At the PBEsol on HSE06 geometries level, the Vac_N-Si_Al complex in aluminum nitride (charge -3, spin 1/2, about Cs symmetry, nucleus: N with 4 Al at 1.88 to 1.93 Å, 3.8 Å from the atom with the most spin, mean of 2 alike) shows an a_iso(¹⁴N) of 10.7 MHz, an axial part b of the ¹⁴N hyperfine interaction (A∥ = a_iso + 2b) of 1.57 MHz, a quadrupolar coupling constant C_Q for nitrogen-14 of 0.07 MHz and a spin density integrated over the atom's Voronoi cell of 0.035 electrons.